Computed values

compound	case	theory	remark	result
SiO2 on strained Si0.75Ge0.25(110), lattice-matched in-plane to Si	Si dangling bond (backed by three Si, a centre of the Pb family) near the interface, 0.7 Å into the Si0.75Ge0.25 from interface 2, total charge -1, reaction: Si-H + H in a bond of the channel → bare Si + H2	r²SCAN	one path at one site in one model; the bonds that change differ from those named; a lower spin state wasn't relaxed; the same calculation in HSE06 missed its lab check	energy barrier from the initial state to the transition state 0.89 eV; ETS − EFS 1.08 eV
near-interface Ge dangling bond with two Si and one Ge back-bonds at SiO2 on strain-relaxed Si0.5Ge0.5(001)	0.5 Å into the Si0.5Ge0.5 from interface 2, total charge 0, reaction: Ge-H + NH3 → Ge-NH2 + H2	HSE	one path at one site in one model; the bonds that change differ from those named; an end point may not be fully relaxed; not checked against measurements	energy barrier from the initial state to the transition state 1.52 eV; ETS − EFS 0.25 eV; reaction energy ΔEr (EFS − EIS) 1.26 eV
O vacancy in the near-interface region of SiO2 on polar-face 4H-SiC	1.2 Å into the amorphous SiO2 from interface 2, the C face, (000-1), of 4H-SiC against SiO2, total charge 0, reaction: Si-Si + H2O → Si-OH + H-Si	HSE	one path at one site in one model; the top is that of the reactants' approach, before the bond breaks; the bond breaks after this top; not checked against measurements	energy barrier from the initial state to the transition state 0.09 eV; ETS − EFS 2.30 eV
a Si dangling bond (backed by three Si) near the interface of Al2O3 on Si(001)	0.5 Å into the Si from interface 2, the lower (001) face of Si against Al2O3, total charge 0, reaction: Si-H → bare Si + H on a nearby anion	HSE	one path at one site in one model; this method missed its lab check	energy barrier from the initial state to the transition state 1.91 eV; ETS − EFS 0.85 eV; reaction energy ΔEr (EFS − EIS) 1.06 eV